r²SCAN run on 1.56 at.% Te-substituted Si (Fd-3m, impurity density 7.7×10²⁰ cm⁻³), periodic array of neutral dopants, at the undoped r2SCAN lattice (remark: the same calculation in HSE06 missed its lab check) finished: change from spin-orbit coupling in the optical effective mass (undoped host with as many electrons in rigid bands) = 0.0 %
BEEF-vdW on rescaled rev-vdW-DF2 geometries run on Ti in place of one Si atom 4.5 Å below the Mo/Si-terminated tetragonal MoSi2(110) surface (remark: the same calculation in rev-vdW-DF2 missed its lab check on pure metals) finished: substitution energy (Ti taken from solid Ti, Si returned to solid Si) = 0.88 eV
r²SCAN+rVV10//rev-vdW-DF2 run on reaction RuCp2* + O* → Ru(cyclo[CCHCHCHCH])(Cp)* + OH* on Ru(10-15) (remark: the same calculation in rev-vdW-DF2 missed its lab check; a lower minimum lies just before the saddle) finished: activation barrier from the separately adsorbed reactants = 1.11 eV
rev-vdW-DF2//r²SCAN+rVV10 run on a-HfO2 (6.7 OH/nm²), reaction O-[C3H9Si]* + Hf(NMe2)4 → O-Hf(NMe2)3* + [C3H9Si]NMe2 (Hf(NMe2)4 = tetrakis(dimethylamido)hafnium) at a full inhibitor layer of (dimethylamino)trimethylsilane (bound by SiMe3(NMe2) + H* → SiC3H9* + C2H7N; 2.5 per nm²), less one molecule per cell,, 1.19 nm² cell (remark: not checked against measurements; one patch of a glass that a learned potential made; other bonds change too) finished: reaction energy (from the separated reactants to the adsorbed products) = -1.48 eV, reaction energy (from the separated reactants to the separated products) = -0.54 eV
GGA-PBEsol run on perovskite-structured SrTiO3, (110) film clamped to the lattice of SrNbO3, space group Cc (remark: not checked against measurements) finished: strain energy relative to the stress-free cell = 89.1 meV per formula unit, mean in-plane stress (positive if tensile) = 7.5 GPa, imposed biaxial strain (positive if tensile) = 2.99 %
B2GP-PLYP-D3(BJ)//ωB97X-D3(BJ) run on gas-phase ion-pair formation e⁻ + EtC≡CEt → CH3CH2CC⁻ + C2H5⁺ + e⁻, parent molecule: 3-hexyne (remark: not checked against measurements) finished: thermochemical threshold energy at 0 K = 10.60 eV
r²SCAN ΔSCF on r²SCAN+rVV10 geometries run on bare amorphous InGaZnO4 substrate, surface Zn atom (bonded to 3 O, and to F of the adsorbate; 1.7 Å below the adsorbate-free surface's top heavy atom) beside reacted CF2 (split into CF (on Ga and O) and F (on Ga and Zn)), coverage 0.86 per nm² (remark: its lab check passed, but had no case like this; one small patch, and a learned potential made the glass; other products may be lower) finished: core-level Zn 2p3/2 binding-energy shift (relative to the substrate's own line) = 0.46 eV, initial-state part of the Zn 2p3/2 shift (relative to the substrate's own line) = 0.08 eV, final-state (screening) part of the Zn 2p3/2 shift (relative to the substrate's own line) = 0.38 eV
optB88-vdW//rev-vdW-DF2 run on CH3C(CH)NH* → CH3C(CH)N* + H* on Al/Ni-terminated NiAl(110) (remark: not checked against measurements) finished: reaction energy (each species adsorbed separately) = 0.24 eV
r²SCAN+rVV10//rev-vdW-DF2 run on IrF4 adsorbed on the Ir(211) surface (remark: the same calculation in rev-vdW-DF2 missed its lab check; some starts fell apart, so it may be short-lived) finished: adsorption energy (negative if bound) = -3.53 eV, formation energy (against Ir(s), HF(g) and H2(g)) = 1.09 eV
r²SCAN run on GaN (space group P63mc), interstitial Li at the threading screw (c-type) dislocation, Burgers vector [0001], line along [0001], lowest core structure found, one defect per 10.4 Å of line (remark: not checked against measurements) finished: transition level above the bulk valence band (+1/-1, at the core) = 1.67 eV
GGA-PBEsol run on ScRhSi (space group Pnma), r2SCAN structure, axes b < a < c finished: ballistic conductance per area (across the (001) plane) = 0.262 ×10¹⁵ S/m², ballistic conductance per area (across the (100) plane) = 0.244 ×10¹⁵ S/m², ballistic conductance per area (across the (010) plane) = 0.363 ×10¹⁵ S/m², ballistic conductance per area (across the (110) plane) = 0.339 ×10¹⁵ S/m², ballistic conductance per area (across the (101) plane) = 0.278 ×10¹⁵ S/m², ballistic conductance per area (across the (011) plane) = 0.356 ×10¹⁵ S/m²
PBE0-D3(BJ) run on gas-phase reaction Ru(acac)2(cod) → Ru(acac)(cod) + acac, acac: acetylacetonato, cod: 1,5-cyclooctadiene finished: shortest Ru-O distance to the leaving ligand in the reactant = 2.059 Å, longest Ru-O distance to the leaving ligand in the reactant = 2.073 Å, total Wiberg-Mayer bond order to the leaving ligand = 0.77, Bader charge on the leaving ligand in the reactant = -0.62 e, electronic dissociation energy to unrelaxed fragments = 444 kJ/mol
r²SCAN-D4/SMD//B3LYP-D4 run on cleavage by aqueous OH⁻ of the P–O bond in the PSG cluster model PO(OH)2-OPO(OH)2, 3 further explicit waters, etchant at 1 mol/L, dissociative path (remark: this method missed its lab check; no saddle was found, so a constrained structure stands in for it; in ωB97M-V/SMD it lies below a neighboring minimum, so is no barrier from that side) finished: Gibbs energy of the first transition state relative to the separated reactants (P-O breaks and 3 H transfers, 25 °C) = -20.3 kJ/mol, Gibbs energy of the second transition state relative to the separated reactants (P-O forms, 25 °C) = -19.2 kJ/mol
LAK on r²SCAN geometries run on non-crystalline In-Zn oxide of metal composition In:Zn = 2:1, In atom (bonded to 5 O; 3.04 Å from the defect) at interstitial H (charge -1; as H on metal; nearest metals In at 1.8 Å, In at 1.9 Å, Zn at 2.9 Å, In at 3.0 Å and Zn at 3.4 Å) (remark: such values missed their lab check, which had only other elements; a learned potential made the glass; usually not the lowest form at this charge) finished: quadrupole coupling C_Q of ¹¹⁵In = 107 MHz
rev-vdW-DF2 with HSE06 band edges run on α-quartz SiO2 (space group P3221), interstitial F, with the pure elements as reservoirs (remark: a lower state may be missing; not checked against measurements) finished: formation energy with Fermi level in mid gap = -1.08 eV, most stable charge with Fermi level in mid gap = -1 e
r²SCAN-D4//PBE0-D3(BJ) run on gas-phase reaction AlH2(EtCp) → AlH(EtCp) + H (remark: not checked against measurements) finished: reaction enthalpy at 298 K = 319.0 kJ/mol
B2GP-PLYP-D3(BJ)//ωB97X-D3(BJ) run on dissociative electron ionisation of an isolated TaClBr3 molecule giving neutral TaBr3, Cl⁺ and 2 outgoing electrons (remark: not checked against measurements; a ground state's spin is unsure) finished: thermochemical threshold energy at 0 K = 17.46 eV
HSE06 on r²SCAN+rVV10 geometries run on layered hexagonal (held flat) ZnO with Li on 4.17% of the cation sites and In on 4.17% of the cation sites, stress-free, one quasi-random Zn44Li2In2O48 cell (remark: not checked against measurements) finished: highest filled level relative to the wurtzite phase's (aligned at the anions) = -0.02 eV, lowest empty level relative to the wurtzite phase's (aligned at the anions) = 0.07 eV
r²SCAN+rVV10 run on wurtzite AlN with Ca on 8.33% of the cation sites and V on 4.17% of the cation sites, stress-free, one quasi-random Al42Ca4V2N48 cell, uniform polarization reversal through the layered hexagonal structure (remark: not checked against measurements) finished: switching barrier = 188.3 meV per formula unit, energy of the reversed state relative to the start, with the dopants left in place = 4.2 meV per formula unit, spontaneous polarization (half the charge switched along c) = 126.9 μC/cm²
HSE run on cubic diamond (C), As interstitial (As(i)), charge +1, 2 unpaired electrons (remark: from a small supercell, whose images affect the defect strongly) finished: distance from As to C (the 5th nearest C) = 1.98 Å, stretching force constant between As and C (the 5th nearest C) = 7.1 eV/Å²
r²SCAN+rVV10 run on OH-terminated α-Al2O3(0001) with a bridging-OH coverage of 15.3 per nm², reaction O-H* + O-GaEt2* → (O)2GaEt* + C2H6 (later ligand exchange; following O-H* + GaEt3 → O-GaEt2* + C2H6; the grafted Ga is bonded to one O and one OH of the surface), 1.37 nm² cell finished: zero-point correction to the activation barrier = -0.12 eV, zero-point correction to the reaction energy (to the separated products) = 0.00 eV
r²SCAN+rVV10 run on (110) CuCl surface, ligand transfer Cl* + H(Me2amd) → Me2amd* + HCl (Me2amd = N,N'-dimethylacetamidinate), which hands Me2amd to a top Cu atom (originally bonded to 3 Cl), 1.60 nm² cell (remark: the whole slab distorted, so it may not be the real surface) finished: zero-point correction to the activation barrier (from the adsorbed state) = -0.14 eV, zero-point correction to the transition-state energy (relative to the separated reactants) = -0.12 eV, zero-point correction to the adsorption energy before reaction = 0.01 eV
HSE06 on r²SCAN+rVV10 geometries run on Ca-Zr codoped zincblende Al0.75Sc0.25N with 4.17% and 4.17% of the cations replaced, respectively, stress-free, one quasi-random Al32Sc12Zr2Ca2N48 cell (remark: not checked against measurements) finished: energy relative to the wurtzite phase = 130.1 meV per formula unit
optB88-vdW//rev-vdW-DF2 run on reaction Co(tmeda)Cl2* + SiCl3* → Co(tmeda)Cl* + SiCl4* on Si-terminated CoSi2(111), tmeda: tetramethylethylenediamine (remark: this method puts whole depositions too far uphill) finished: reaction energy (each species adsorbed separately) = 0.00 eV